DFT results

[GGA-PBEsol] MoCoNi3Si7 (space group R3m, no. 160): N(E) within ~0.4 eV of EF = 0.440 states/eV per atom
[PBEsol+D3(BJ)] Cu2NF (space group P-4m2): N(E) within ~0.4 eV of EF = 0.359 states/eV per atom
[revTPSS] zeta′-Au5Sn, Cu substitutional on Au (Cu_Au) (next to 9 Au and 3 Sn), 5% Cu doping (remark: doubtful): N(E) within ~0.4 eV of EF = 0.255 states/eV per atom
[rev-vdW-DF2] WNbSe3Te (space group P3m1): N(E) within ~0.4 eV of EF = 0.448 states/eV per atom
[optB88-vdW] Zr8CN7 (space group C2/m), B substituting for N (site 3 of 4), 7.14% B: N(E) within ~0.4 eV of EF = 0.307 states/eV per atom
[rev-vdW-DF2] Ag2Cr3Se5STe (space group P31m, no. 157) (remark: doubtful): N(E) within ~0.4 eV of EF = 0.534 states/eV per atom, spin polarization near the Fermi level = 57.41 %
[GGA-PBEsol] δ-MoN (space group P63mc), W substituting for Mo (site 2 of 2), 12.5% W: N(E) within ~0.4 eV of EF = 0.404 states/eV per atom
[LDA+SOC] HfPtSe4 (space group P-3m1): N(E) within ~0.4 eV of EF = 0.173 states/eV per atom
[rev-vdW-DF2] Co2PtNi (space group Pmmm, no. 47), Zn substitutional on Pt (Zn_Pt), 25% Zn doping: N(E) within ~0.4 eV of EF = 1.224 states/eV per atom, spin polarization near the Fermi level = -66.31 %, net magnetic moment of the simulation cell (spin only) = 16.84 μ_B, largest local spin magnetic moment μ_spin = 1.677 μ_B
[GGA-PBEsol] InGaSe2 (space group P4/mmm), neutral In vacancy, 32-atom cell: N(E) within ~0.4 eV of EF = 0.364 states/eV per atom
[r²SCAN] CsOs2O6 (space group I41/amd), C substituting for O, 1 in 24 (remark: doubtful: the average over energy may be far from the value at the Fermi level itself, and can even change the other way): N(E) within ~0.4 eV of EF = 0.518 states/eV per atom
[DFT-LDA] NbW3SSe7 (space group P3m1, no. 156), neutral Se vacancy defect (Vac_Se) (site 6 of 7), 36-atom supercell: N(E) within ~0.4 eV of EF = 0.237 states/eV per atom
[PW91] Zr4CN3 (space group Pm-3m, no. 221) (remark: doubtful): N(E) within ~0.4 eV of EF = 0.299 states/eV per atom
[GGA-PBE] Ge3C (space group R3m), Sb substituting for Ge (next to 3 C), 1 in 21: N(E) within ~0.4 eV of EF = 0.143 states/eV per atom
[optB88-vdW] fcc Ag (remark: doubtful): N(E) within ~0.4 eV of EF = 0.266 states/eV per atom
[GGA-PBE] ZrTi2H3 (space group Pm, no. 6): N(E) within ~0.4 eV of EF = 0.650 states/eV per atom